DFT results

(010) tricobalt boride surface (Pnma), 9.8 Å thick film by GGA-PBEsol -> work function 4.25 eV
TaAsBr, free-standing 2D crystal by GGA-PBEsol (remark: doubtful) -> work function 3.94 eV
D024 TiPd3 (P63/mmc), (0001) surface, 6.8 Å film by GGA-PBE -> work function 4.93 eV
(11-20) CaMn2PAs surface (P3m1), 7.5 Å thick film by r²SCAN (remark: doubtful) -> work function 3.65 eV